Calculated properties

| compound | space group | system | method | density of states within about 0.4 eV of the Fermi energy [states/eV per atom] |
|---|---|---|---|---|
| Al2Ir | P4/mmm | neutral H interstitial (H_i), 24-atom supercell | DFT-r2SCAN | 0.242 |
| La2Sb | I4/mmm | As substitutional on Sb (As_Sb), 1 in every 10 substituted | DFT-r2SCAN | 1.007 |
| Sn2SSeTe2 | P3m1 | - | SCAN | 0.339 |
| GeSb2Te4 | R-3m | - | DFT (LDA) | 0.443 |